[r²SCAN] Al2PtPd2 [C2, no. 5]: average distance from the Al site to its 7 nearest neighbors = 2.541 Å